Calculations on the (110) face of orthorhombic Cu3NbTe2Se2 (space group Cmm2) with the study of adsorption in HSE06+D4 (starting from r²SCAN+rVV10's structures) yield an adsorption energy of carbon from HSE06 with the D4 dispersion correction of 4.89 eV.
Calculations on the (001) surface of CuGa3As2Te2 (space group P-4m2) with the study of adsorption in HSE06+D4 (starting from r²SCAN's structures) yield an adsorption energy of carbon from HSE06 with the D4 dispersion correction of 4.44 eV.
With the study of adsorption in HSE06+D4 (starting from r²SCAN's structures), we obtain for the (100) face of skutterudite RhAs3 (slab: large) an adsorption energy of carbon from HSE06 with the D4 dispersion correction of 3.34 eV.
Calculations on the (110) face of orthorhombic WNi2 (space group Immm) with the study of adsorption in HSE06+D4 (starting from r²SCAN's structures) yield an adsorption energy of carbon from HSE06 with the D4 dispersion correction of 1.87 eV, a CH3 adsorption energy (HSE06+D4) of -0.31 eV and a HSE06-D4 adsorption energy of C relative to that of CH3 of 2.18 eV.
With the study of adsorption in HSE06+D4 (starting from r²SCAN+rVV10's structures), we obtain for the (110) face of chalcopyrite AgGaSe2 an adsorption energy of carbon from HSE06 with the D4 dispersion correction of 5.29 eV.
Calculations on the (201) face of tetragonal MgPd6Sn (space group P4/mmm) with the study of adsorption in HSE06+D4 (starting from r²SCAN's structures) yield an adsorption energy of carbon from HSE06 with the D4 dispersion correction of 2.51 eV, a CH3 adsorption energy (HSE06+D4) of 0.62 eV and a HSE06-D4 adsorption energy of C relative to that of CH3 of 1.89 eV.